[r²SCAN on r²SCAN+rVV10 geometries] hydroxylated monoclinic HfO2(001), with 7.6 bridging OH per nm², surface O atom (bonded to 2 Hf, and to Mo of the adsorbate; 0.1 Å below the adsorbate-free surface's top heavy atom; O-Hf 2.05 to 2.14 Å, O-adsorbate Mo 2.00 Å; one of 2 alike) beside the adsorbed product of the step O-H* + O-MoO2Cl* → (O)2MoO2* + HCl (earlier: MoO2Cl2 binds at O-H and loses Cl as HCl), coverage 0.95 per nm² (remark: the product may have lower forms): Bader charge of O (ground state) = -1.21 e, Bader charge of O (with the core hole, counting its charge) = -0.77 e, range of the initial-state O 1s shifts over the like atoms (highest less lowest) = 0.26 eV